Simulation summary

Formula	Space group	Case	Functional	Remark	Result
GaIrTiSr	#216	-	PBEsol	without LO-TO splitting	top optical phonon 215 cm⁻¹
HgMg3Te2Se2	Amm2	-	r2SCAN	-	volume 30.5 Å³ per atom
PtNbSi	#186	-	r²SCAN+rVV10	-	density of states within about 0.2 eV of the Fermi level 0.645 states/eV per atom
AgCsPo	#129	+3% biaxial strain parallel to (001)	HSE06	-	volume 40.0 Å³ per atom
BiIn<sub>2</sub>Ni<sub>3</sub>	#187	-	PBEsol	-	bulk modulus 114 GPa
InBNP	#156	5 GPa	r2SCAN	-	lowest optical phonon at the zone centre (negative if imaginary) 132.7 cm⁻¹
HfCdF<sub>6</sub>	#225	-	optB88-vdW	-	calculated smallest direct gap 5.950 eV
Cu<sub>2</sub>Ni	#164	uniaxial strain ∥ [11-20]: +2.25%	r2SCAN	-	volume 11.1 Å³ per atom
Ag<sub>2</sub>PbS<sub>2</sub>	#164	-	PBEsol	-	volume 21.3 Å³ per atom
Al<sub>2</sub>TiMg<sub>5</sub>	#21	-	LDA	-	energy of formation 0.03 eV per atom
Au<sub>5</sub>AgPt<sub>2</sub>	#139	uniaxial strain ∥ [110]: -2%	PBEsol	without LO-TO splitting	top optical phonon 179 cm⁻¹
ordered TaSi<sub>0.5</sub>Ge<sub>0.5</sub>	#10	-	PBEsol	without LO-TO splitting	top optical phonon 377 cm⁻¹
NiCu	Pmma	on the lattice of PtCu	PBEsol+SOC	-	net moment 0.16 μB per atom
Ga<sub>2</sub>Se<sub>2</sub>Te	#109	-	HSE06	-	calculated smallest direct gap 2.696 eV
AlGa<sub>4</sub>InP<sub>6</sub>	#156	-	PBEsol	-	mean electron mass 0.18 electron masses
AlCo<sub>4</sub>Nb	#216	-	PET-OMat-S (machine-learned potential)	without LO-TO splitting	top optical phonon 386 cm⁻¹
TaVSi2Sb2	P4mm	-	vdW-DF3-opt1	-	density of states within about 0.2 eV of the Fermi level 0.255 states/eV per atom
Y<sub>3</sub>LaSb<sub>2</sub>Se<sub>2</sub>	#6	-	PBEsol	-	energy of formation -1.56 eV per atom
InGa5P4As2	P3m1	-	PBEsol	-	hole mass (harmonic mean over directions) 0.193 m_e; shear modulus (Hill average) 44.30 GPa; Young's modulus (Hill average) 111.0 GPa; elastic constant C11 140.2 GPa; elastic constant C12 44.20 GPa
YLaRbKTe<sub>4</sub>	#10	-	LDA	-	hole mass (harmonic mean over directions) 0.381 m_e; energy of mixing from Rb2LaYTe4 and K2LaYTe4 in the P2/m structure 7.861 meV/atom
N<sub>2</sub>SeS<sub>2</sub>O<sub>2</sub>	#15	2 GPa	PET-OMat-S+D3(BJ) (machine-learned potential)	-	volume 15.1 Å³ per atom
RuInTlH<sub>6</sub>	#149	-	HSE06	-	calculated smallest direct gap 2.374 eV; shear modulus (Hill average) 18.55 GPa; Young's modulus (Hill average) 48.80 GPa; elastic constant C11 104.1 GPa; elastic constant C12 61.01 GPa; elastic constant C13 15.32 GPa
AuAg<sub>2</sub>MnS<sub>4</sub>	#121	-	MACE-MPA-0 (machine-learned potential)	doubtful: it relaxed to a cell whose proportions differ from the given one's by over 8%	elastic Debye temperature 168.2 K
TiZr<sub>2</sub>HfO<sub>8</sub>	#6	-	r2SCAN	-	lattice constant a 6.357 Å; lattice constant b 3.959 Å; lattice constant c 9.488 Å; density 3.733 g/cm³; mean distance to the nearest neighbour 1.936 Å; β of the conventional cell 90.07 °
Zr4CoCu	Cmmm	-	HSE06	-	lowest optical phonon at the zone centre (negative if imaginary) 89.06 cm⁻¹
Ga<sub>3</sub>AuNi<sub>4</sub>	#123	-	SevenNet-l3i5 (machine-learned potential)	-	elastic constant C44 27.20 GPa; Poisson's ratio (Hill average) 0.423; longitudinal speed of sound in a polycrystal 4.272 km/s; transverse speed of sound in a polycrystal 1.559 km/s; elastic Debye temperature 224.4 K
ZnSiN<sub>2</sub>	#166	-	DSH	-	calculated smallest direct gap 4.694 eV
GaNb<sub>3</sub>C<sub>2</sub>	#194	-	HSE06	-	calculated band gap 0.00 eV
Ga4N2PAs	I-42m	-	PET-OMAD-S (machine-learned potential)	-	mean lattice thermal conductivity at 300 K 24.09 W/(m K); lattice thermal conductivity across the c axis at 300 K 24.77 W/(m K); lattice thermal conductivity along the c axis at 300 K 22.71 W/(m K); mean lattice thermal conductivity at 300 K with a single isotope of each element 24.56 W/(m K)
MoHfP	#189	-	WC	-	calculated band gap 0.00 eV
ZrTiN2	R-3m	-	HSE06	-	density of states within about 0.2 eV of the Fermi level 0.331 states/eV per atom; mean Fermi velocity 8.034 10⁵ m/s
GaMnP<sub>2</sub>O<sub>8</sub>	#5	-	HSE06	-	mean distance from the Mn site to its 4 nearest neighbours 1.859 Å